PBEsol ΔSCF on r2SCAN+rVV10 geometries predicts that a surface O atom (bonded to H and Si, and to Hf of the adsorbate; 0.1 Å below the adsorbate-free surface's top heavy atom) beside the adsorbed product of the step O-Hf(NEtMe)3* + H → O-Hf(NEtMe)2* + HNEtMe (earlier: Hf(NEtMe)4 binds at O-H and loses NEtMe as HNEtMe) on hydroxylated α-cristobalite SiO2(101) (single silanols, 4.9 OH/nm²) (surface coverage 0.61 nm⁻²) (remark: its lab check passed, but had no case like this; the product may have lower forms; less sure, as electrons probably drifted into a level that the hole pulls down) has a core-level O 1s binding energy (from the vacuum level of the adsorbate-free surface, calibrated to one measured line) of 538.93 eV and a core-level O 1s binding-energy shift (relative to the substrate's own line) of 0.98 eV.
RPBE ΔSCF on r2SCAN+rVV10 geometries predicts that an O atom (bonded to C; O-C 1.15 Å) of intact adsorbed tricarbonyl(1,3-cyclohexadiene)ruthenium on bare Cu(111) (coverage 1.14 per nm²) (remark: its lab check passed, but had no case like this; at best metastable, as a reacted form is lower) has a core-level O 1s binding energy (from the Fermi level, calibrated to one measured line) of 532.99 eV.